Computed values

r2SCAN + spin-orbit coupling run on L12 NbZn3 (remark: not checked against measurements) finished: Sharvin conductance per unit area through the (001) plane = 0.491 ×10¹⁵ S/m², Sharvin conductance per unit area through the (110) plane = 0.504 ×10¹⁵ S/m², Sharvin conductance per unit area through the (111) plane = 0.478 ×10¹⁵ S/m², ballistic conductance per area, mean over all planes = 0.499 ×10¹⁵ S/m²
r2SCAN + spin-orbit coupling run on orthorhombic La4Al5Br2 in Cmmm, orthorhombic, r2SCAN structure, axes c < a < b finished: Sharvin conductance per unit area through the (111) plane = 0.187 ×10¹⁵ S/m²
LAK run on trigonal Hg3NbF6 in P-31m, trigonal, r2SCAN structure (remark: without dispersion, so weakly bound layers or chains may lie too far apart) finished: Sharvin conductance per unit area through the (0001) plane = 0.00339 ×10¹⁵ S/m², Sharvin conductance per unit area through the (10-10) plane = 0.386 ×10¹⁵ S/m², Sharvin conductance per unit area through the (11-20) plane = 0.388 ×10¹⁵ S/m², Sharvin conductance per unit area through the (10-11) plane = 0.333 ×10¹⁵ S/m²
DFT-HSE06 run on B2 RhBe (remark: not checked against measurements) finished: Sharvin conductance per unit area through the (001) plane = 1.19 ×10¹⁵ S/m², Sharvin conductance per unit area through the (110) plane = 1.20 ×10¹⁵ S/m², Sharvin conductance per unit area through the (111) plane = 1.21 ×10¹⁵ S/m², ballistic conductance per area, mean over all planes = 1.20 ×10¹⁵ S/m²
DFT-r2SCAN run on MgGa in I41/a, r2SCAN structure finished: Sharvin conductance per unit area through the (001) plane = 0.374 ×10¹⁵ S/m², Sharvin conductance per unit area through the (100) plane = 0.499 ×10¹⁵ S/m², Sharvin conductance per unit area through the (110) plane = 0.500 ×10¹⁵ S/m², Sharvin conductance per unit area through the (101) plane = 0.394 ×10¹⁵ S/m², Sharvin conductance per unit area through the (111) plane = 0.407 ×10¹⁵ S/m²
DFT-r2SCAN run on tetragonal Pd5GaP in P4/mmm, tetragonal, r2SCAN structure (remark: the lattice has imaginary phonons at 295 K in one or more functionals) finished: Sharvin conductance per unit area through the (001) plane = 0.242 ×10¹⁵ S/m², Sharvin conductance per unit area through the (100) plane = 0.184 ×10¹⁵ S/m², Sharvin conductance per unit area through the (110) plane = 0.192 ×10¹⁵ S/m², Sharvin conductance per unit area through the (101) plane = 0.196 ×10¹⁵ S/m², Sharvin conductance per unit area through the (111) plane = 0.192 ×10¹⁵ S/m²
r2SCAN + spin-orbit coupling run on orthorhombic MgNiGe in Pnma, orthorhombic (remark: not checked against measurements) finished: Sharvin conductance per unit area through the (001) plane = 0.493 ×10¹⁵ S/m², Sharvin conductance per unit area through the (100) plane = 0.406 ×10¹⁵ S/m², Sharvin conductance per unit area through the (010) plane = 0.655 ×10¹⁵ S/m², Sharvin conductance per unit area through the (110) plane = 0.597 ×10¹⁵ S/m², Sharvin conductance per unit area through the (101) plane = 0.470 ×10¹⁵ S/m², Sharvin conductance per unit area through the (011) plane = 0.636 ×10¹⁵ S/m²
DFT-r2SCAN run on rutile platinum(IV) oxide, r2SCAN structure (remark: it has a gap, or nearly one, in some functional, so may be no metal; the lattice has imaginary phonons at 295 K in one or more functionals) finished: Sharvin conductance per unit area through the (001) plane = 0.203 ×10¹⁵ S/m², Sharvin conductance per unit area through the (100) plane = 0.212 ×10¹⁵ S/m², Sharvin conductance per unit area through the (110) plane = 0.201 ×10¹⁵ S/m², Sharvin conductance per unit area through the (101) plane = 0.208 ×10¹⁵ S/m², Sharvin conductance per unit area through the (111) plane = 0.209 ×10¹⁵ S/m²
LAK run on L12 scandium trialuminide (remark: not checked against measurements) finished: Sharvin conductance per unit area through the (001) plane = 0.580 ×10¹⁵ S/m², Sharvin conductance per unit area through the (110) plane = 0.570 ×10¹⁵ S/m², Sharvin conductance per unit area through the (111) plane = 0.545 ×10¹⁵ S/m², ballistic conductance per area, mean over all planes = 0.568 ×10¹⁵ S/m²
DFT-HSE06 run on CrB-type vanadium monoboride (remark: not checked against measurements) finished: Sharvin conductance per unit area through the (111) plane = 0.507 ×10¹⁵ S/m², ballistic conductance per area, mean over all planes = 0.517 ×10¹⁵ S/m²
DFT-PBEsol run on orthorhombic LuPt2Si in Pnma, orthorhombic, r2SCAN structure, axes c < b < a finished: Sharvin conductance per unit area through the (001) plane = 0.387 ×10¹⁵ S/m², Sharvin conductance per unit area through the (100) plane = 0.253 ×10¹⁵ S/m², Sharvin conductance per unit area through the (010) plane = 0.383 ×10¹⁵ S/m², Sharvin conductance per unit area through the (110) plane = 0.314 ×10¹⁵ S/m², Sharvin conductance per unit area through the (101) plane = 0.344 ×10¹⁵ S/m², Sharvin conductance per unit area through the (011) plane = 0.360 ×10¹⁵ S/m²
RPBE run on orthorhombic NbIr in Pmma, orthorhombic (remark: not checked against measurements; the lattice has imaginary phonons at 295 K in one or more functionals) finished: Sharvin conductance per unit area through the (001) plane = 0.805 ×10¹⁵ S/m², Sharvin conductance per unit area through the (100) plane = 0.688 ×10¹⁵ S/m², Sharvin conductance per unit area through the (010) plane = 0.944 ×10¹⁵ S/m², Sharvin conductance per unit area through the (110) plane = 0.952 ×10¹⁵ S/m², Sharvin conductance per unit area through the (101) plane = 0.814 ×10¹⁵ S/m², Sharvin conductance per unit area through the (011) plane = 0.983 ×10¹⁵ S/m²
DFT-PBEsol run on alpha-Ti in P63/mmc, r2SCAN structure (remark: the lattice has imaginary phonons at 295 K in one or more functionals) finished: Sharvin conductance per unit area through the (0001) plane = 0.712 ×10¹⁵ S/m², Sharvin conductance per unit area through the (10-10) plane = 0.616 ×10¹⁵ S/m², Sharvin conductance per unit area through the (11-20) plane = 0.636 ×10¹⁵ S/m², Sharvin conductance per unit area through the (10-11) plane = 0.643 ×10¹⁵ S/m²
r2SCAN + spin-orbit coupling run on LiNi2Si in Fm-3m (remark: not checked against measurements) finished: Sharvin conductance per unit area through the (001) plane = 1.14 ×10¹⁵ S/m², Sharvin conductance per unit area through the (110) plane = 1.18 ×10¹⁵ S/m², Sharvin conductance per unit area through the (111) plane = 1.22 ×10¹⁵ S/m², ballistic conductance per area, mean over all planes = 1.18 ×10¹⁵ S/m²
DFT-PBEsol run on Lu2MgGe2 in P4/mbm, r2SCAN structure finished: Sharvin conductance per unit area through the (001) plane = 0.318 ×10¹⁵ S/m², Sharvin conductance per unit area through the (100) plane = 0.214 ×10¹⁵ S/m², Sharvin conductance per unit area through the (110) plane = 0.205 ×10¹⁵ S/m², Sharvin conductance per unit area through the (101) plane = 0.303 ×10¹⁵ S/m², Sharvin conductance per unit area through the (111) plane = 0.290 ×10¹⁵ S/m²
DFT-r2SCAN run on orthorhombic LuCd3 in Cmcm, orthorhombic, r2SCAN structure, axes c < a < b finished: Sharvin conductance per unit area through the (111) plane = 0.531 ×10¹⁵ S/m²
RPBE run on hexagonal Pd2Si (palladium silicide) in P-62m, hexagonal (remark: not checked against measurements) finished: Sharvin conductance per unit area through the (0001) plane = 0.484 ×10¹⁵ S/m², Sharvin conductance per unit area through the (10-10) plane = 0.358 ×10¹⁵ S/m², Sharvin conductance per unit area through the (11-20) plane = 0.366 ×10¹⁵ S/m², Sharvin conductance per unit area through the (10-11) plane = 0.445 ×10¹⁵ S/m², ballistic conductance per area, mean over all planes = 0.402 ×10¹⁵ S/m²
DFT-HSE06 run on orthorhombic NaPd3H2 in Cmmm, orthorhombic, r2SCAN structure, axes c < a < b finished: Sharvin conductance per unit area through the (001) plane = 0.605 ×10¹⁵ S/m², Sharvin conductance per unit area through the (100) plane = 0.360 ×10¹⁵ S/m², Sharvin conductance per unit area through the (010) plane = 0.392 ×10¹⁵ S/m², Sharvin conductance per unit area through the (110) plane = 0.355 ×10¹⁵ S/m², Sharvin conductance per unit area through the (101) plane = 0.564 ×10¹⁵ S/m², Sharvin conductance per unit area through the (011) plane = 0.583 ×10¹⁵ S/m²
LAK run on L12 ZrIr3, r2SCAN structure finished: Sharvin conductance per unit area through the (001) plane = 0.871 ×10¹⁵ S/m², Sharvin conductance per unit area through the (110) plane = 0.844 ×10¹⁵ S/m², Sharvin conductance per unit area through the (111) plane = 0.855 ×10¹⁵ S/m²
DFT-r2SCAN run on cubic OsO2 (osmium dioxide) in Pa-3, cubic, r2SCAN structure finished: Sharvin conductance per unit area through the (001) plane = 0.510 ×10¹⁵ S/m², Sharvin conductance per unit area through the (110) plane = 0.504 ×10¹⁵ S/m², Sharvin conductance per unit area through the (111) plane = 0.500 ×10¹⁵ S/m²
DFT-PBEsol run on TaH2 in Fm-3m, r2SCAN structure finished: Sharvin conductance per unit area through the (001) plane = 1.06 ×10¹⁵ S/m², Sharvin conductance per unit area through the (110) plane = 1.03 ×10¹⁵ S/m², Sharvin conductance per unit area through the (111) plane = 1.03 ×10¹⁵ S/m²
DFT-r2SCAN run on Hf2Pd in I4/mmm, r2SCAN structure finished: Sharvin conductance per unit area through the (001) plane = 0.585 ×10¹⁵ S/m², Sharvin conductance per unit area through the (100) plane = 0.628 ×10¹⁵ S/m², Sharvin conductance per unit area through the (110) plane = 0.610 ×10¹⁵ S/m², Sharvin conductance per unit area through the (101) plane = 0.625 ×10¹⁵ S/m², Sharvin conductance per unit area through the (111) plane = 0.614 ×10¹⁵ S/m²
DFT-HSE06 run on orthorhombic CaPtAl in Pnma, orthorhombic, r2SCAN structure, axes b < a < c finished: Sharvin conductance per unit area through the (111) plane = 0.547 ×10¹⁵ S/m²
r2SCAN + spin-orbit coupling run on tetragonal Zr2Ag in I4/mmm, tetragonal, r2SCAN structure finished: Sharvin conductance per unit area through the (001) plane = 0.450 ×10¹⁵ S/m², Sharvin conductance per unit area through the (100) plane = 0.439 ×10¹⁵ S/m², Sharvin conductance per unit area through the (110) plane = 0.414 ×10¹⁵ S/m², Sharvin conductance per unit area through the (101) plane = 0.435 ×10¹⁵ S/m², Sharvin conductance per unit area through the (111) plane = 0.420 ×10¹⁵ S/m²
DFT-r2SCAN run on Ti3SiC2 in P63/mmc, r2SCAN structure finished: Sharvin conductance per unit area through the (0001) plane = 0.473 ×10¹⁵ S/m², Sharvin conductance per unit area through the (10-10) plane = 0.468 ×10¹⁵ S/m², Sharvin conductance per unit area through the (11-20) plane = 0.471 ×10¹⁵ S/m², Sharvin conductance per unit area through the (10-11) plane = 0.479 ×10¹⁵ S/m²
DFT-PBEsol run on hexagonal HfOsP in P-62m, hexagonal, r2SCAN structure finished: Sharvin conductance per unit area through the (0001) plane = 0.741 ×10¹⁵ S/m², Sharvin conductance per unit area through the (10-10) plane = 0.293 ×10¹⁵ S/m², Sharvin conductance per unit area through the (11-20) plane = 0.290 ×10¹⁵ S/m², Sharvin conductance per unit area through the (10-11) plane = 0.634 ×10¹⁵ S/m²
DFT-HSE06 run on Pt2CuIn in P4/mmm (remark: not checked against measurements) finished: Sharvin conductance per unit area through the (001) plane = 0.650 ×10¹⁵ S/m², Sharvin conductance per unit area through the (100) plane = 0.475 ×10¹⁵ S/m², Sharvin conductance per unit area through the (110) plane = 0.495 ×10¹⁵ S/m², Sharvin conductance per unit area through the (101) plane = 0.592 ×10¹⁵ S/m², Sharvin conductance per unit area through the (111) plane = 0.563 ×10¹⁵ S/m², ballistic conductance per area, mean over all planes = 0.549 ×10¹⁵ S/m²
r2SCAN + spin-orbit coupling run on HfNiAl in P-62m, r2SCAN structure finished: Sharvin conductance per unit area through the (0001) plane = 0.595 ×10¹⁵ S/m², Sharvin conductance per unit area through the (10-10) plane = 0.122 ×10¹⁵ S/m², Sharvin conductance per unit area through the (11-20) plane = 0.121 ×10¹⁵ S/m², Sharvin conductance per unit area through the (10-11) plane = 0.526 ×10¹⁵ S/m²
r2SCAN + spin-orbit coupling run on hexagonal YPtAs in P6_3/mmc, hexagonal, r2SCAN structure finished: Sharvin conductance per unit area through the (0001) plane = 0.284 ×10¹⁵ S/m², Sharvin conductance per unit area through the (10-10) plane = 0.195 ×10¹⁵ S/m², Sharvin conductance per unit area through the (11-20) plane = 0.188 ×10¹⁵ S/m², Sharvin conductance per unit area through the (10-11) plane = 0.206 ×10¹⁵ S/m²
DFT-r2SCAN run on AuCu3-type YIn3 in Pm-3m (remark: not checked against measurements) finished: Sharvin conductance per unit area through the (001) plane = 0.665 ×10¹⁵ S/m², Sharvin conductance per unit area through the (110) plane = 0.664 ×10¹⁵ S/m², Sharvin conductance per unit area through the (111) plane = 0.652 ×10¹⁵ S/m², ballistic conductance per area, mean over all planes = 0.665 ×10¹⁵ S/m²
DFT-HSE06 run on cubic LiPt7 in Fm-3m, cubic, r2SCAN structure finished: Sharvin conductance per unit area through the (001) plane = 1.24 ×10¹⁵ S/m², Sharvin conductance per unit area through the (110) plane = 1.24 ×10¹⁵ S/m², Sharvin conductance per unit area through the (111) plane = 1.17 ×10¹⁵ S/m²
RPBE run on ZrSi2 in Cmcm (remark: not checked against measurements) finished: Sharvin conductance per unit area through the (001) plane = 0.375 ×10¹⁵ S/m², Sharvin conductance per unit area through the (100) plane = 0.331 ×10¹⁵ S/m², Sharvin conductance per unit area through the (010) plane = 0.209 ×10¹⁵ S/m², Sharvin conductance per unit area through the (110) plane = 0.327 ×10¹⁵ S/m², Sharvin conductance per unit area through the (101) plane = 0.346 ×10¹⁵ S/m², Sharvin conductance per unit area through the (011) plane = 0.369 ×10¹⁵ S/m²